DFT results

With DFT (PBE), we obtain for Mo2RhNiAl4 (space group R-3m) (at 8 GPa) a change in volume of -4.320 %.
With DFT (PBEsol), we obtain for VCr2Sn (space group No. 225) (remark: doubtful) an energy of formation of 0.1 eV/atom.
Calculations on TaNbAl6 (space group No. 12) (C2/m-type order, 50% pairs of dissimilar atoms) with DFT (PBEsol) yield a volume of 16 Å³/atom.
Calculations on 2H-CuGaO2 (space group P63/mmc) (-1.5% biaxial strain in the (0001) plane) with GW (G0W0@PBE) yield a calculated band gap of 1.9 eV. As measured, unstrained CuGaO2 (delafossite) has an optical gap of 3.6 eV (direct absorption edge).